Simulation summary

Ni4RhNb (space group F-43m), neutral Rh-on-Nb antisite, 24 atoms per supercell by PBEsol → DOS near EF (about ±0.4 eV) 1.348 states/eV per atom, spin polarisation in the vicinity of the Fermi level -9.22 %, maximum site-projected spin moment 0.289 μ_B
W2Pt3Pd (space group Pmm2) by PBEsol → V/N 14.9 Å³/atom
AuNi4La2Sb3 (space group P-4m2), Cd incorporated on the Au sublattice, substituted fraction x = 1/4 by PBEsol → DOS near EF (about ±0.4 eV) 0.582 states/eV per atom
SrAuIn (space group Pnma), (100) surface, 7.7 Å film by PBEsol → DOS near EF (about ±0.2 eV) 0.625 states/eV per atom
ZrHfS2Te2 (space group C2/m), ultrathin sheet, thickness 1 layer by r2SCAN+D3(BJ) → DOS near EF (about ±0.2 eV) 0.107 states/eV per atom
NbS (space group P-3m1), I substituting for S, 1 in 18 by TASK → DOS near EF (about ±0.4 eV) 0.579 states/eV per atom
Ga4IrRu2Sr (space group R-3m), Mn incorporated on the Ir sublattice, substituted fraction x = 1/4 by PBEsol → DOS near EF (about ±0.4 eV) 0.556 states/eV per atom, spin polarisation in the vicinity of the Fermi level -7.87 %, maximum site-projected spin moment 3.092 μ_B
beta-magnesium molybdate by rSCAN → median energy of optical excitations 7.796 eV
Rh6SnPb (space group Cmmm) by LDA (remark: doubtful: it includes the strain energy of another functional's geometry) → formation energy per atom -0.08 eV/atom
Au2Sb (space group P63/mmc), (0001) surface, 12.8 Å film by LDA (remark: doubtful) → work function 4.39 eV
(100)-oriented Bi2Co2TaSc surface (space group Pmn2_1), thickness t = 6.4 Å by PBEsol → surface energy 1.66 J m-2
AlFe3Si2 (space group P6/mmm) by PBEsol → DOS near EF (about ±0.4 eV) 0.653 states/eV per atom, spin polarisation in the vicinity of the Fermi level -54.49 %, maximum site-projected spin moment 1.385 μ_B, MAE (positive for easy axis) 0.103 meV per atom, magnetocrystalline anisotropy energy density (positive for an easy axis) 1.261 MJ/m³, orbital contribution to the magnetic moment of the most magnetic element 0.048 μ_B
AgBa2 (space group I4/mmm) by r²SCAN → V/N 43.7 Å³/atom
Al2Ga2InN5 (space group I4mm) by DD-r2SCANH+SOC → theoretical largest energy gap near the Fermi level 1.869 eV, theoretical energy separation between the highest filled and lowest empty states 1.869 eV
(10-10)-oriented CoTi6Se2 surface (space group P-62m), thickness t = 5.9 Å by vdW-DF3-opt2 → DOS near EF (about ±0.2 eV) 1.420 states/eV per atom
(10-11)-oriented Pd3S2 surface (space group R32), thickness t = 8.7 Å by TM → work function 4.80 eV
ditin trisulfide, neutral Sn vacancy (6-fold site) in a sheet, S-rich limit, 30-atom supercell by PBEsol → ΔEf 1.53 eV
Ni14Pt2CoMnPd6 (space group Fmm2) by PBEsol → DOS near EF (about ±0.4 eV) 1.368 states/eV per atom, spin polarisation in the vicinity of the Fermi level -53.20 %, maximum site-projected spin moment 3.425 μ_B, energy relative to the composition-weighted average of Pd3CoPtNi7 and Pd3MnPtNi7 in their Pmm2 forms -0.214 meV per atom
(010)-oriented CdSiN2 surface (space group Pna2_1), thickness t = 16.7 Å by PBEsol → theoretical direct band gap 1.833 eV
Al6Pt4Ba (space group P-6m2), neutral Al-on-Pt antisite (9-fold site), supercell size: 33 atoms, reference: pure elements by HSE06 (remark: doubtful: it includes the strain energy of another functional's geometry) → ΔEf 3.19 eV
IrGe2 (space group Fm-3m) by r²SCAN → lattice constant a 5.919 Å
Pb4CaS5 (space group I4/m) by HSE06 → theoretical largest energy gap near the Fermi level 1.658 eV, theoretical energy separation between the highest filled and lowest empty states 1.658 eV
AlGa2P2As (space group Fmmm) by r2SCAN-L → V/N 17.3 Å³/atom
Pb2ZrHfMg4 (space group P4/mmm) by r²SCAN → lattice constant a 4.401 Å, unit-cell parameter c 4.516 Å, density ρ 7.418 g cm⁻³, mean nearest-neighbour distance 3.110 Å, average distance from Hf to its 12 nearest neighbors 3.138 Å, average distance from Zr to its 12 nearest neighbors 3.140 Å
PdIrGe (space group P4/nmm), Ru incorporated on the Ir sublattice, substituted fraction x = 1/8 by PBEsol → substitutional energy 0.43 eV
Ga2In4P3As3 (space group Pm), neutral In-on-Ga antisite (next to 1 As and 3 P), 24 atoms per supercell by HSE12s → theoretical largest energy gap near the Fermi level 1.040 eV, theoretical energy separation between the highest filled and lowest empty states 1.040 eV
GaPd2La (space group R-3m) by r²SCAN → V/N 20.7 Å³/atom
ZrNa2Ge2O7 (space group P-1) by HSE06 → lattice constant a 5.644 Å, lattice parameter b 6.672 Å, unit-cell parameter c 9.191 Å
Ga2BaB2O7 (space group R32) by MACE-MPA-0+D3(BJ) (machine-learned potential) → formation energy per atom -2.50 eV/atom
NbAuAl (space group I4mm) by PET-MAD-S 1.6 (machine-learned potential) → bulk elastic modulus 146 GPa
Cu3Au-type Ir3Nb by HLE17 → DOS near EF (about ±0.4 eV) 0.531 states/eV per atom
Ti4C2AsP (space group P-6m2), (11-20) surface, 7.8 Å film by r²SCAN → work function 4.23 eV